{"formula": "GeSiTe3", "sg": "P21/c, No. 14", "xc": "r2SCAN+rVV10", "formation energy [eV per atom]": -0.01}